DFT results

rev-vdW-DF2 predicts that MoCl₅ on Al-precovered Mo(321) (5.4 Al/nm²) (1.11 nm² surface supercell) (remark: it may split as it lands) has a shortest adsorbate-surface Mo-Mo bond length of 2.74 Å, a nearest surface Al distance from adsorbate Mo of 2.78 Å, a nearest surface Mo distance from adsorbate Cl of 2.38 Å, a nearest surface Al distance from adsorbate Cl of 2.25 Å and a d_max(Mo-Cl) within the adsorbate of 2.72 Å.